Simulation summary

r2SCAN+rVV10 predicts that interstitial Ru in stibnite (Sb2S3) (remark: this charge state isn't settled) has a net atomic charge of Ru from Bader analysis, defect charge state +4 of 0.71 e. r²SCAN gives interstitial Ru in Zn4SeS3 in P-43m (an ordered alloy) a net atomic charge of Ru from Bader analysis, defect charge state +2 of 0.50 e, a net atomic charge of Ru from Bader analysis, defect charge state +1 of 0.30 e, a net atomic charge of Ru from Bader analysis, defect charge state 0 of 0.11 e and a net atomic charge of Ru from Bader analysis, defect charge state -1 of -0.11 e. r²SCAN predicts that Ru on Si's site in HfSiO4 in I41/amd has a net atomic charge of Ru from Bader analysis, defect charge state +3 of 2.29 e, a net atomic charge of Ru from Bader analysis, defect charge state +2 of 2.17 e, a net atomic charge of Ru from Bader analysis, defect charge state -1 of 1.43 e, a net atomic charge of Ru from Bader analysis, defect charge state -3 of 0.76 e and a net atomic charge of Ru from Bader analysis, defect charge state -4 of 0.15 e.